- amorphous oxide with a metal composition of In:Ga:Zn = 4:1:1, Ga atom (bonded to 4 O; to 5 O without the defect; 2.49 Å from the defect) at interstitial H (charge -1; as a hydroxyl; nearest metals Ga at 2.5 Å, Ga at 2.5 Å, In at 2.6 Å, In at 2.7 Å and In at 2.8 Å): LAK on r2SCAN geometries (remark: such values missed their lab check; a learned potential made the glass; the structure isn't a minimum in HSE06; metals trap two of the electrons, and in HSE06 such forms are almost never as stable as charge +1) ⁷¹Ga QCC (C_Q) -24.2 MHz
- aqueous [WO3(C2H3NO2)]²⁻, distorted trigonal bipyramidal, singlet, ligand bound by 1 O on N and 1 carbonyl O; ligand, in any protonation state: acetohydroxamate: B3LYP-D4/C-PCM with no outer waters highest vibrational wavenumber in the harmonic approximation 3149 1/cm